Calculated properties

We ran LDA on Sr_{Ba} (site 2 of 2) in Ba3Fe2AlO9 (P-3m1, trigonal) (1 of 9 replaced) and found that its density of states within about 0.4 eV of the Fermi level is 0.250 states/eV per atom, its spin polarisation near the Fermi level is 10.72 %, its net spin moment of the cell is 20.93 μB and its largest spin moment on one atom is 3.554 μB.
When Pd_{Ti}× in TiPdNi4 (F-43m, cubic) (relative to the pure elements, supercell of 24 atoms) is calculated with LDA (remark: doubtful: it includes the strain energy of another functional's geometry), the defect formation energy is 2.45 eV.
We ran r2SCAN on As_{Mn} (11-fold site) in Mn2Ge (P6_3/mmc, hexagonal) (1 of 24 replaced) and found that its density of states within about 0.4 eV of the Fermi level is 0.551 states/eV per atom, its spin polarisation near the Fermi level is -26.94 % and its largest spin moment on one atom is 3.562 μB.
We ran PBEsol on a CoPt3(100) slab (I4/mmm, tetragonal) (3.8 Å thick layer) and found that its density of states within about 0.2 eV of the Fermi level is 1.728 states/eV per atom, its spin polarisation near the Fermi level is -47.12 % and its largest spin moment on one atom is 2.168 μB.
We ran LDA on an ordered Li2S0.5Se0.5(101) slab (P4/mmm, tetragonal) (13.4 Å thick layer) and found that its ionization potential is 4.73 eV.
We ran MS0 on Ga_{Mo} (site 2 of 2) in Zn3Mo2O9 (P2_1/m, monoclinic) (1 of 4 replaced) and found that its net spin moment of the cell is 3 μB and its largest spin moment on one atom is 0.715 μB.
We ran r2SCAN on a RbKNaSb(110) slab (F-43m, cubic) (5.8 Å thick layer) and found that its surface energy is 0.21 J/m².
When V_{Ca}× (next to 2 Al, 6 Ca and 6 Mg) in Ca6Mg5Al (C2/m, monoclinic) (24 atoms per supercell) is calculated with PBEsol, the density of states within about 0.4 eV of the Fermi level is 0.773 states/eV per atom.
We ran r2SCAN+D4 on the (11-20) surface of MgCd2STe2 (P3m1) (8.8 Å film) and found that its ionization potential is 5.91 eV.
When a Ti2CoNi2Si4(11-20) slab (P3m1, trigonal) (5.8 Å thick layer) is calculated with r2SCAN+rVV10, the density of states within about 0.2 eV of the Fermi level is 0.547 states/eV per atom.
We ran HSE06 on Au_{Cu} (site 1 of 2) in PtCu6Zn (P-6m2, hexagonal) (1 of 18 replaced) and found that its density of states within about 0.4 eV of the Fermi level is 0.261 states/eV per atom.
We ran BLYP on a Lu5Ir2(110) slab (C2/c, monoclinic) (11.6 Å thick layer) and found that its work function is 2.25 eV.